First-principles data

Formula, Space group, Functional, Calculated smallest valence-to-conduction band separation at the same k-point [eV]
Li8(O2)(PO4)2, C2/m, HSE, 5.96